DFT results

Calculations on interstitial As in HfSiO4 (I41/amd) (in the lowest form on its migration path) with DFT-HSE06 (remark: a rival form or path lies close; not checked against measurements) yield a lowest principal value of the elastic dipole tensor for q = +3, E$_F$ = E$_{VBM}$ (positive = expansive) of 13.2 eV, a second-largest principal value of the elastic dipole tensor P$_{ij}$ at q = +3 with the Fermi level at the valence band edge (positive sign for expansion) of 25.8 eV and a P$_1$ in the +3 charge state for E$_F$ = E$_v$ (elastic dipole principal values ordered P$_1$ ≥ P$_2$ ≥ P$_3$, positive for dilatation of the crystal) of 32.3 eV. With DFT-HSE06, we obtain for the $\mathrm{Cu_{i}}$–$\mathrm{Ca_{Al}}$ center in alpha-Al$_2$O$_3$ (R$\bar{3}$c, no. 167) (lowest formation energy configuration for each q) (remark: not checked against measurements) a lowest principal value of the force dipole tensor at defect charge q = 0 (positive when it dilates the crystal) of 32.2 eV, an intermediate eigenvalue of the elastic dipole tensor in charge state 0 (positive for lattice expansion) of 37.6 eV and a largest principal value of the elastic dipole tensor in charge state 0 (positive for lattice expansion) of 37.6 eV. With DD-r²SCAN, we obtain for the $\mathrm{V_{O}}$–$\mathrm{Si_{Al}}$ center in rhombohedral perovskite LaAlO$_3$ (lowest formation energy configuration for each q) (remark: rough, as the host's stress is far from linear; not checked against measurements) a lowest principal value of the elastic dipole tensor for q = +1, E$_F$ = E$_{VBM}$ (positive = expansive) of -9.1 eV, a second-largest principal value of the elastic dipole tensor P$_{ij}$ at q = +1 with the Fermi level at the valence band edge (positive sign for expansion) of -5.3 eV and a P$_1$ in the +1 charge state for E$_F$ = E$_v$ (elastic dipole principal values ordered P$_1$ ≥ P$_2$ ≥ P$_3$, positive for dilatation of the crystal) of -5.0 eV.